{"formula": "Pt3Ni5", "sg": "C2/m", "case": "lead replacing platinum (site 2 of 2), 1 in 9", "xc": "HSE03", "remark": "doubtful: the run may have ended in a false, metastable or unconverged electronic or spin state", "DOS within ~0.4 eV of EF [states/eV per atom]": 0.337, "spin polarisation of the electronic states near the Fermi level [%]": -21.77, "net spin magnetic moment per cell [μ_B]": 15.79, "largest local magnetic moment (spin contribution) [μ_B]": 1.191}
{"formula": "Mg4PdZn2", "case": "(0001) slab, about 7 Å thick (on the ordered crystal's own axes), with In for the outermost Mg", "xc": "HSE06", "work function φ [eV]": 4.5}
{"formula": "V2NiCu", "sg": "P4/mmm", "case": "(110) surface, 5.3 Å film", "xc": "r2SCAN", "DOS within ~0.2 eV of EF [states/eV per atom]": 1.171}
{"formula": "ordered Mg0.5Hg0.5Te", "sg": "Pmn2_1", "case": "(1 0 0) slab, 11.5 Å film", "xc": "SCAN+rVV10", "electron affinity (EA) [eV]": 4.1}
{"formula": "Ta2Pt9In", "sg": "P4/mmm", "case": "neutral tantalum antisite on the platinum site (site 4 of 4), 24-atom cell, from the pure elements", "xc": "r2SCAN", "E_form [eV]": 0.5}
{"formula": "orthorhombic LaYO3", "sg": "Pnma", "case": "(001) surface, 8.8 Å film", "xc": "r2SCAN", "ionization potential [eV]": 5.3}
{"formula": "LiSrZnF6", "sg": "P312", "xc": "PET-MAD-S 1.6 (machine-learned potential)", "ΔHf [eV atom⁻¹]": -3.0}
{"formula": "Sc4RhInGa2", "sg": "R-3m", "case": "(10-10) slab, 5.5 Å film", "xc": "PBEsol", "remark": "doubtful: this method may have relaxed the cell to another structure than the given one", "work function φ [eV]": 3.3}
{"formula": "Cs2UI6", "sg": "P-3m1", "case": "(10-10) slab, 7.1 Å film", "xc": "PBEsol", "remark": "doubtful", "DOS within ~0.2 eV of EF [states/eV per atom]": 1.229, "spin polarisation of the electronic states near the Fermi level [%]": 100}
{"formula": "Y3Sc2InN6", "sg": "C2/m", "case": "(1 0 0) slab, 5.0 Å film", "xc": "HSE12", "ionization potential [eV]": 3.2}
{"formula": "MgIn7", "sg": "Fm-3m", "case": "neutral Mg interstitial, 32-atom cell, Mg-rich", "xc": "PET-OMAD-S (machine-learned potential)", "E_form [eV]": 0.8}
{"formula": "Y3PtAuAgIn3", "sg": "P3", "case": "neutral indium antisite on the yttrium site, 27-atom cell", "xc": "LDA", "DOS within ~0.4 eV of EF [states/eV per atom]": 0.437}
{"formula": "CoCu2Al", "sg": "R3m", "case": "(11-20) slab, 3.9 Å film", "xc": "PBEsol", "mean distance to the closest neighbouring atom [angstrom]": 2.392, "slab thickness between the outermost nuclei [angstrom]": 2.965, "shortest nearest-neighbor distance [angstrom]": 2.194}
{"formula": "CuZnTe2", "sg": "P3m1", "case": "(11-20) slab, 4.1 Å film", "xc": "HSE06", "work function φ [eV]": 5.7}
{"formula": "Mg3Al2Se6", "sg": "R3", "xc": "DD-r2SCANH", "calculated widest band gap in the vicinity of the Fermi level [eV]": 3.820, "calculated ε(lowest unoccupied) − ε(highest occupied) [eV]": 3.820}
{"formula": "ordered W0.25Mo0.75SeTe", "case": "neutral molybdenum antisite on the selenium site (site 3 of 4) in a sheet, 72-atom cell", "xc": "HSEsol", "remark": "doubtful", "ionization potential [eV]": 5.5}